{"compound": "monoclinic InGa₃Al₂As₆", "space_group": "C2, No. 5", "method": "r2SCAN", "calculated widest band gap in the vicinity of the Fermi level [eV]": 1.295, "calculated occupied-unoccupied gap [eV]": 1.295}
{"compound": "orthorhombic Ga₇P₄As₃", "space_group": "Imm2, No. 44", "system": "Al on the Ga site (Al_{Ga}) (next to 3 As and 1 P), substitution level 1/14", "method": "HISS", "calculated widest band gap in the vicinity of the Fermi level [eV]": 2.205, "calculated occupied-unoccupied gap [eV]": 2.205}